A surface Hf atom (bonded to 6 O; 0.8 Å below the adsorbate-free surface's top heavy atom) beside intact adsorbed HCOOH on bare (001) surface of monoclinic HfO<sub>2</sub> (adsorbed at an areal density of 0.95/nm²) was studied in PBEsol ΔSCF on r2SCAN+rVV10 geometries (remark: its lab check passed, but had no case like this; the surface is metastable, as it has a lower form; at best metastable, as a reacted form is lower; a bond of the surface opens; less sure for a transition metal in a compound), where its Hf 4f7/2 binding energy shift relative to the substrate peak equals 0.19 eV.

(B, La) co-doped layered hexagonal AlN with 4.17% B and 4.17% La on the cation sites, layers held flat (σ = 0, single SQS configuration, Al<sub>44</sub>B<sub>2</sub>La<sub>2</sub>N<sub>48</sub>) was studied in DFT-PBEsol (remark: the same calculation in HSE06 missed its lab check), where its calculated VBM–CBM gap (counting any defect levels) equals 2.4 eV.

Within harmonic transition-state theory on optB88-vdW//rev-vdW-DF2, the reaction Ru(MeCp)2* → Ru(cyclo[C(CH2)CHCHCHCH])(MeCp)* + H* on Ru(0001) (remark: the same calculation in rev-vdW-DF2 missed its lab check on barriers; an adsorbate's ring lies on the surface, and has nearly left its metal) is found to have a log10 of the reverse rate constant in s⁻¹ at 300 °C, per site at unit coverages of -6.8.

Within hybrid DFT (HSE06), Al on the Ge site (AlGe) in α-quartz GeO<sub>2</sub> (charge +1, spin 1, about C2 symmetry, nucleus: Ge with 4 O at 1.71 to 1.86 Å, 1.86 Å from the atom with the most spin, mean of 2 alike) is found to have a ⁷³Ge quadrupolar coupling constant of -59.2 MHz, an asymmetry of the EFG tensor of 0.19, a spin density integrated over the atom's Voronoi cell of -0.011 electrons, a PAW-sphere s spin population of the atom of -0.004 electrons and a p-orbital spin population in the atom's PAW sphere of -0.012 electrons.

Within r2SCAN+rVV10, an O atom (in C3CoNO4; bonded to N) of reacted Co(CO)3(NO) (split into C2CoNO3 (on Ir) and CO (on Ir and O)) on 0.25 ML O(fcc)/Ir(111)-(2×2) (adsorbed at an areal density of 0.98/nm²) (remark: other products may be lower) is found to have a length of the O–N bond of 1.19 Å and a height above the topmost non-hydrogen atom of the adsorbate-free surface of 1.4 Å.

The band of the Si-N stretch of NH2 bonded to Si (mixed with the motion of the slab's own bonds; the higher in wavenumber of 2 such; 4 modes per cell) at the reacting site before the step N-H* + SiMe3(NMe2) → N-SiMe3* + HNMe2 on NH<sub>2</sub>/NH-terminated amorphous Si<sub>3</sub>N<sub>4</sub> (4.3 NH<sub>2</sub>/nm², 4.3 NH/nm²) (computational cell 1.2 nm² in area) was studied in r2SCAN+rVV10 (remark: one small patch, and a learned potential made the glass), where its mean bond distance of the stretching bonds equals 1.727 Å, its Cartesian force constant of the bonded pair projected onto the bond axis equals 20.4 eV/Å² and its contribution of the assigned motion to the band equals 63 %.

The reaction Si-N + HCl → Si-Cl + H-N of one molecule with one Si-N bond in hydrogenated amorphous silicon carbonitride (SiCN:H) with 21% H (modelled as Si46N32C26H28) (at one 1.73 Å bond picked as typical, with the attacked Si bonded to 2 N and 2 C, and the leaving N to 3 Si at angles of 121° and 122° to the bond) was studied in PBE0-D3(BJ) on r2SCAN+rVV10 geometries (remark: barely checked against measurements; the glass is a bond-switching model; this glass's gap and easiest reactions may be those of defects; probably about 0.2 eV too low, to judge by coupled cluster on molecules; the attacked bond doesn't fully break), where its relative TS energy ΔE<sub>TS</sub> (w.r.t. the gas-phase reactant and guest-free glass) equals 1.89 eV and its activation energy relative to the molecule's lowest-energy state next to the bond equals 1.07 eV.

Within optB88-vdW on rev-vdW-DF2 geometries, an ordered monolayer of the alkyne C8H6 (R-C≡CH → RCC* + ½ H2, R = phenyl) on clean Pt(111) single-crystal surface (remark: not checked against measurements; a small difference, which magnifies errors) is found to have a grafting energy per additional molecule between grafting densities of 3.75 and 4.28 nm⁻² (negative = favourable) of -0.9 eV.

The reaction Si-O + H2S → Si-SH + H-O of one molecule with one Si-O bond in amorphous silicon oxycarbide with 9% C and no H (modelled as Si42C10O64) (at one 1.67 Å bond picked for a low transition state and for a low product, with the attacked Si bonded to 4 O, and the leaving O to 2 Si at an angle of 133° to the bond) was studied in r2SCAN+rVV10 (remark: this method missed its lab check on reaction energies; the glass is a bond-switching model), where its Gibbs free energy of reaction at 25 °C with each gas at 1 bar equals -0.29 eV, its Gibbs free energy of reaction at 400 °C with each gas at 1 bar equals 0.29 eV and its Gibbs free energy of reaction at 900 °C with each gas at 1 bar equals 1.02 eV.

Within DFT-PBEsol, the band of the Si-O stretch of OH bonded to Mo and Si (one mode per cell) at the reacting site after the step O-MoOCl3* + H → O-MoOCl2* + HCl (earlier: MoOCl4 binds at O-H and loses Cl as HCl) on α-cristobalite SiO<sub>2</sub>(101) surface with 4.9 single silanol groups per nm² (computational cell 1.6 nm² in area) (remark: the product may have lower forms) is found to have a mean bond distance of the stretching bonds of 1.678 Å.

Within r2SCAN+rVV10, the reaction Y-O + NH3 → Y-NH2 + H-O of one molecule with one Y-O bond in non-crystalline Y<sub>2</sub>O<sub>3</sub> (at one 2.33 Å Y–O bond chosen for a low-energy product, with the attacked Y bonded to 7 O and the leaving O bonded to 4 Y at 103°, 132° and 139° to the bond) (remark: a learned potential made the glass) is found to have a calculated E<sub>g</sub>(Γ) before the molecule arrives of 4.28 eV, a calculated supercell band gap at Γ with the unreacted molecule nearby of 4.18 eV, a calculated zone-centre energy gap of the cell at the reaction's saddle point of 4.12 eV and a calculated Γ–Γ gap of the periodic cell in the product configuration of 4.29 eV.

Within DFT (r2SCAN), the V_Zr–S complex in ZrN in Fm-3m (S in 1-fold N coordination) is found to have a minimum S-N distance of 1.69 Å and an off-centre distance of sulfur from the closest ideal zirconium site (vacated) of 1.00 Å.